Simulation summary

ordered RbCl0.25Br0.75 in #221, -2.4% uniaxial deformation along [110] by PBEsol+D3(BJ) -> energy difference ΔE with respect to the unstrained lattice 0.840 meV/atom, σ_uniaxial (tensile > 0) -0.300 GPa
ordered Mg0.2Zn0.8Se in #119, ε_biax = -4.5% in the (001) plane, all other strains zero by r2SCAN meta-GGA -> energy difference ΔE with respect to the unstrained lattice 43.96 meV/atom, mean in-plane normal stress in the tension-positive convention -7.372 GPa
LiSeSbS in Pm, +1.5% shear strain between [001] and [010] by r2SCAN meta-GGA -> energy difference ΔE with respect to the unstrained lattice 0.270 meV/atom, tangential stress 0.193 GPa
InAl3P3Sb in #25, +1.5% (001) biaxial strain by PET-OMAD-S (machine-learned potential) -> energy difference ΔE with respect to the unstrained lattice 2.781 meV/atom, mean in-plane normal stress in the tension-positive convention 1.255 GPa